Within DD-PBE0 on HSE06 geometries, Li on Zr's site in monoclinic ZrO2 (P21/c) (charge -2, spin 1/2, about C1 symmetry, nucleus: Zr with 7 O at 2.05 to 2.27 Å, 4.77 Å from the atom with the most spin) (remark: this charge is never the stable one; the isotropic part is numerically unsure by about 3 MHz; the isotropic part lacks core polarization) is found to have an isotropic ⁹¹Zr hyperfine coupling a of -1.14 MHz.